Calculated properties

rev-vdW-DF2 gives c-[C(C(C)(CH))CCC(CH3)(O)CHCH] adsorbed on Ru(10-11) a d(C_ads–Ru_surf), shortest of 1.99 Å, a d(O_ads–Ru_surf), shortest of 2.11 Å, a d_max(C-C) within the adsorbate of 1.54 Å and a C-O bond length of the adsorbed species of 1.48 Å.